First-principles data

r²SCAN gives trigonal RaMgSbH (space group P3m1) (in the RaMgAsH lattice) a single-crystal elastic constant C13 of 38.81 GPa, a single-crystal elastic constant C33 of 64.95 GPa, a single-crystal elastic constant C44 of 37.93 GPa, a ν_VRH of 0.280, a polycrystalline longitudinal elastic wave velocity vl of 3.961 km/s and a transverse wave speed cT in a polycrystalline solid of 2.189 km/s.